Computed values

When the point defect Ge_{As} in ordered In₀.₇₅Al₀.₂₅As (P4̄3m) (ordered alloy, chemical potentials referenced to the elemental phases) is calculated with HSE06 (remark: not converged with the cell's size; not checked against measurements), the formation energy with Fermi level at valence band top (charge 0) is 1.95 eV.
We ran HISS on amorphous InGaZnO₄ with one O atom replaced by N (first shell of the O site before the defect is introduced: Ga at 1.83 Å, Zn at 1.93 and 1.96 Å) (remark: a learned potential made the glass; not checked against measurements, and a related check on crystals missed; a single hole may be bound too weakly; one site in one model) and found that its transition level below conduction band (0/-1) is 0.83 eV and its transition level above valence band (0/-1) is 2.66 eV.
When an extra O atom in amorphous Ti35Al15N50 (in one cell, at the highest saddle of the easiest endless path, with nearby atoms Ti 1.80, Ti 1.94, N 2.41 Å away, without zero-point energy) is calculated with r2SCAN (remark: not checked against measurements; for H in metallic glasses such barriers are mostly above the measured ones; a learned potential made the glass), the activation energy of permeation (per atom, from triplet O2 gas) is -1.64 eV.
When SiC (P6₃mc) (4H polytype, uniaxial strain perpendicular to (112̄0), fixed lateral lattice parameters) is calculated with r2SCAN (remark: on a k-mesh that may miss the band edges), the theoretical band gap (at 0% tensile strain) is 2.61 eV, the theoretical band gap (at 1.2% tensile strain) is 2.54 eV, the theoretical band gap (at 3% tensile strain) is 2.30 eV, the theoretical band gap (at 6% tensile strain) is 1.84 eV, the theoretical band gap (at 9% tensile strain) is 1.44 eV and the theoretical band gap (at 12% tensile strain) is 1.09 eV.
We ran ωB97M-V/SMD//B3LYP-D4 with 12 explicit outer waters on the aqueous equilibrium [SbF3(OH)]⁻ + HF ⇌ [SbF4(H2O)]⁻ (remark: not checked against measurements, and ωB97M-V/SMD's mean absolute error on binding constants is 1.8 log units) and found that its log10 of the equilibrium constant at 25 °C is 6.5 and its standard Gibbs energy of reaction at 25 °C is -36.9 kJ/mol.
When Si_{N}-V_{N} in beta-Si₃N₄ (at N sites with 3 Si neighbors (average 1.74 Å) and 3 Si neighbors (average 1.74 Å), spin moment 0 μB in the 0 charge state and 1 μB in the -1 charge state, with the 0 charge state in a metastable structure) is calculated with HISS (remark: one charge is never the lowest (negative U); such values missed their lab check), the vertical emission energy if radiative (electron capture at charge 0) is 2.37 eV, the vertical photoionization energy (electron release from charge -1) is 3.98 eV, the vertical emission energy if radiative (hole capture at charge -1) is 2.65 eV and the vertical photoionization energy (hole release from charge 0) is 4.25 eV.
When lutetium-doped wurtzite AlN (8.33% of cation sites) ((0001) film, -2% biaxial strain, one Al₄₄Lu₄N₄₈ SQS) is calculated with r2SCAN+rVV10 (remark: not checked against measurements), the longitudinal sound speed along c at open circuit is 9.77 km/s.
We ran LAK on r2SCAN geometries on an O atom (bonded to 3 In and 1 Ga at 1.88 to 2.39 Å) in a-In–Ga–Zn–O with cation ratio In:Ga:Zn = 2:1:1 (quenched structure 5, no defects) (remark: such values missed their lab check; a learned potential made the glass; the sign means little, as η is near 1) and found that its quadrupole coupling C_Q of ¹⁷O is -1.29 MHz.
When the point defect Gd_{Si} in Si-I is calculated with r2SCAN, the distance from the Gd atom to its nearest neighbour, Si (charge +1) is 2.70 Å, the displacement of the Gd atom from the lattice site (charge +1) is 1.07 Å, the distance from the Gd atom to its nearest neighbour, Si (charge 0) is 2.71 Å, the displacement of the Gd atom from the lattice site (charge 0) is 1.03 Å, the distance from the Gd atom to its nearest neighbour, Si (charge -1) is 2.72 Å and the displacement of the Gd atom from the lattice site (charge -1) is 1.01 Å.
We ran HSE06 on t-HfO₂ (space group P42/nmc) with 6.25% Mo on the cation sublattice and 3.12% compensating cation vacancies per cation site (fully relaxed Hf₂₉Mo₂O₆₄ supercell, one special quasi-random structure) (remark: the same calculation in r2SCAN+rVV10 missed its lab check; the tetragonal cell is distorted, and is tetragonal only on average) and found that its mean static permittivity (at fixed strain) is 36.0, its lowest principal static permittivity (at fixed strain) is 20.0, its middle principal static permittivity (at fixed strain) is 38.5 and its highest principal static permittivity (at fixed strain) is 49.4.
We ran LAK on r2SCAN geometries on an In atom (bonded to 6 O; 3.70 Å from the defect) at an O vacancy holding one H (charge -1; as H on metal; the missing O was bonded to 3 Ga; nearest metals Ga at 1.6 Å, In at 1.8 Å, Ga at 2.1 Å, Ga at 3.1 Å and Ga at 3.4 Å) in amorphous In-Ga oxide (In:Ga = 1:5) (remark: such values missed their lab check, which had only other elements; a learned potential made the glass; metals trap two of the electrons, and in HSE06 such forms are almost never as stable as charge +1; the sign means little, as η is near 1) and found that its quadrupole coupling C_Q of ¹¹⁵In is 219 MHz.
When the reaction O-H* + Hf(MeCp)2Me(OMe) → O-Hf(MeCp)2Me* + MeOH (Hf(MeCp)2Me(OMe) = methoxo(methyl)bis(methylcyclopentadienyl)hafnium) on methylated amorphous SiO₂ with 2.8 Si-CH₃/nm² and 1.4 OH/nm² (model of SiOCH) (1.45 nm² periodic slab model) is calculated with r2SCAN+rVV10 (remark: not checked against measurements; one patch of a glass that a learned potential made; the slab may have a lower form), the reaction energy (from the separated reactants to the adsorbed products) is -0.72 eV, the reaction energy (from the separated reactants to the separated products) is -0.53 eV, the reaction energy (from the separated reactants to the separated products, with the surface annealed) is -0.81 eV and the desorption energy of the gaseous product is 0.19 eV.